Calculated properties

compound & symmetry & theory & κ$_L$ along the highest-κ direction at room temperature (r2SCAN, BTE) [W/m-K] \\
\hline
orthorhombic magnesium sulphite (MgSO$_3$) & Pnma, orthorhombic & r2SCAN meta-GGA & 8.31 \\
monoclinic GaBiSe$_3$ & P2$_1$/m, monoclinic & r2SCAN+rVV10 & 4.20 \\